formula  symmetry  case  method  remark  result
Ta  No. 229  kink in the [001]-oriented step on the (110) surface, Ta atom with coordination number 7 (cutoff 3.41 Å) on the unreconstructed (10 5 -1) vicinal surface, kink spacing 8.2 Å, terrace width 7.0 Å  PBEsol  -  outward displacement from the bulk position normal to the vicinal surface -0.31 Å; average relative bond-length change Δd/d_bulk -4.8 %; occupied d-band center relative to the Fermi level -1.53 eV
MoC (0001)  No. 187  WC prototype, asymmetric slab 16.9 Å thick, relaxed (1×1) cell, interplanar gap at the cut 1.41 Å, Mo and C terminations, Mo site 1.07 Å beneath the outermost atom of the C-terminated surface  r2SCAN  -  out-of-plane displacement Δz from the bulk site (positive outward) 0.06 Å; in-plane displacement from the bulk position 0.00 Å; q_Bader 1.42 e; minimum Mo-C distance 1.995 Å
Co (10-11)  No. 194  bulk cleaved between atomic layers separated by 1.56 Å, 16.9 Å slab, 1×1 in-plane cell, outermost Co after relaxation  PBEsol  -  out-of-plane displacement Δz from the bulk site (positive outward) -0.04 Å; in-plane displacement from the bulk position 0.00 Å; q_Bader -0.01 e; closest Co–Co separation 2.38 Å; atomic magnetic moment 1.81 μ_B
TiAl (101)  No. 123  L1₀, 15.6 Å slab relaxed in a 1×1 surface cell, cleaved between planes 1.42 Å apart, mixed Ti/Al termination on both faces, Ti atom 0.09 Å below the outermost atom  r2SCAN  r2SCAN probably overstates the clean faces' magnetism  out-of-plane displacement Δz from the bulk site (positive outward) -0.09 Å; in-plane displacement from the bulk position 0.02 Å; q_Bader 0.66 e; closest Ti–Ti separation 2.747 Å; atomic magnetic moment 1.03 μ_B
Ga2O3 (010)  No. 12  β-gallia-type structure, axes b < c < a, β = 104°, 13.7 Å slab, relaxed in the 1×1 cell, a cut that shares one atomic plane's atoms between the two sides, with Ga and O outermost on both sides, for the O atom 0.11 Å below the outermost atom  r2SCAN  a lower structure may be missing; may depend on the slab's thickness; the clean faces are a reconstruction, which may need heat to form  out-of-plane displacement Δz from the bulk site (positive outward) 0.05 Å; in-plane displacement from the bulk position 0.64 Å; q_Bader -1.26 e; minimum O-Ga distance 1.889 Å
Al  No. 225  kink in the [011]-oriented step on the (100) surface, non-reconstructed (11 -2 1) vicinal slab, 8.5 Å kink separation, 10.4 Å terrace width, mean for 8-coordinate aluminum atoms counting bonds up to 3.41 Å  PBEsol  -  outward displacement from the bulk position normal to the vicinal surface 0.01 Å; average relative bond-length change Δd/d_bulk 0.1 %
Rh2Si  Pnma  (001) surface, Co2Si-type structure, axes b < a < c, 22.1 Å slab, relaxed in the 1×1 cell, cut between atomic planes 0.80 Å apart, with Rh outermost on both sides, for the Si atom 0.57 Å below the outermost atom  r2SCAN  r2SCAN probably overstates the clean faces' magnetism  out-of-plane displacement Δz from the bulk site (positive outward) -0.08 Å; in-plane displacement from the bulk position 0.02 Å; q_Bader 0.99 e; minimum Si-Rh distance 2.375 Å
CdSe  F-43m  (100) surface, 18.4 Å slab, relaxed in the 1×1 cell, cut between atomic planes 1.53 Å apart, with Se outermost on one side and Cd on the other, on the side cut with Se outermost, for the outermost Se atom  r2SCAN  may depend on the slab's thickness  out-of-plane displacement Δz from the bulk site (positive outward) 0.01 Å; in-plane displacement from the bulk position 0.00 Å; q_Bader -0.42 e; minimum Se-Cd distance 2.627 Å; atomic magnetic moment 0.48 μ_B
CdTe  F-43m  (100) surface, 19.7 Å slab, relaxed in the 1×1 cell, cut between atomic planes 1.64 Å apart, with Te outermost on one side and Cd on the other, on the side cut with Te outermost, for the Cd atom 1.59 Å below the outermost atom  r2SCAN  the clean faces are a reconstruction, which may need heat to form; may depend on the slab's thickness  out-of-plane displacement Δz from the bulk site (positive outward) 0.07 Å; in-plane displacement from the bulk position 0.00 Å; q_Bader 0.57 e; minimum Cd-Te distance 2.813 Å; atomic magnetic moment 0.01 μ_B
TiN  No. 225  kink in the [010]-oriented step on the (100) surface, unreconstructed vicinal (13 -1 3) surface, kink spacing 6.3 Å, terrace width 9.1 Å, kink short by 0.5 N atoms relative to bulk and terraces, Ti atom with 3 neighbours within 2.53 Å  PBEsol  -  outward displacement from the bulk position normal to the vicinal surface -0.13 Å; average relative bond-length change Δd/d_bulk -8.0 %; occupied d-band center relative to the Fermi level -3.08 eV
CuZn  Pm-3m  (100) surface, 17.5 Å slab, relaxed in the 1×1 cell, cut between atomic planes 1.46 Å apart, with Zn outermost on one side and Cu on the other, on the side cut with Cu outermost, for the outermost Cu atom  r2SCAN  -  out-of-plane displacement Δz from the bulk site (positive outward) -0.10 Å; in-plane displacement from the bulk position 0.00 Å; q_Bader -0.09 e; minimum Cu-Zn distance 2.459 Å
SrO  Fm-3m  (110) surface, 16.4 Å slab, relaxed in the 1×1 cell, cut between atomic planes 1.82 Å apart, with Sr and O outermost on both sides, for the Sr atom 1.67 Å below the outermost atom  r2SCAN  -  out-of-plane displacement Δz from the bulk site (positive outward) 0.05 Å; in-plane displacement from the bulk position 0.00 Å; q_Bader 1.51 e; minimum Sr-O distance 2.404 Å